Computed values

Formula & System & Theory & Remark & Result \\
\hline
substrate-free Hf$_{0.5}$Zr$_{0.5}$O$_2$ film 6 cation layers thick, cut parallel to the (001) plane of the tetragonal P42/nmc crystal & Miller indices referred to a 3.6 × 3.6 × 5.2 Å cell, alternating Hf and Zr planes, 1 NH$_3$ adsorbed per 26 Å² cell on each surface & r2SCAN+rVV10 & not checked against measurements; the film left that phase as it relaxed, and what it became depends on the search; sensitive to the arrangement of H & size of the vacuum-level shift from one face to the other 0.00 eV \\
freestanding (111)-oriented monoclinic ZrO$_2$ (P21/c) thin film with a thickness of 2 cation layers & after adsorption of 4 H$_2$O per 49 Å² on each of the two surfaces & r2SCAN+rVV10 & not checked against measurements; sensitive to the arrangement of H & size of the vacuum-level shift from one face to the other 0.02 eV; ionisation potential shift relative to the clean slab (measured from the bulk valence band maximum, averaged over the two faces) -0.74 eV \\
substrate-free HfO$_2$ film with a thickness of 6 cation layers, cut parallel to the (010) plane of the polar Pca21 crystal & bulk P along [001], H$_2$O surface density of 1 per 26 Å² on each of the two faces & r2SCAN on r2SCAN+rVV10 geometries & not checked against measurements; sensitive to the arrangement of H & size of the vacuum-level shift from one face to the other 0.01 eV \\